DFT-HSE06 gives tetragonal CuInTi₂ [P4/mmm] (constrained to the Ti₂PdIn lattice) (remark: doubtful) a magnetic moment of 0.53 μB per atom.
When unstrained AlGeMn (Cu2Sb type, P4/nmm) is measured, the saturation moment per atom is 0.567 μB (spontaneous moment). vdW-DF-cx predicts that Cu2Sb-type AlGeMn (+2% strain along [001], no Poisson relaxation) has a magnetic moment of 0.72 μB per atom.
r²SCAN+rVV10 predicts that tetragonal BrCl₅Cs₂Mn [I4mm] has a magnetic moment of 0.33 μB per atom.
DFT-r2SCAN gives DyIrSi3 [I4mm] (+2% uniaxial strain along [100], other dimensions held) (remark: doubtful: the cells may be in different spin or electronic states, so their differences needn't come from the stated change) a magnetic moment of 0.94 μB per atom.
r²SCAN+SOC predicts that cubic Fe₂W [Fd3̄m] has a magnetic moment of 1.65 μB per atom.
DFT-PBEsol gives NiZn2Si [I4/mmm] (on the lattice of NiCu2Si) a magnetic moment of 0.00 μB per atom.
BLYP+SOC predicts that trigonal S₃TeVZr [P3m1] has a magnetic moment of 0.19 μB per atom.
DFT-HSE06 gives MnAu2Ga [Fm-3m] (+1.2% uniaxial strain along [110]) a magnetic moment of 1.12 μB per atom.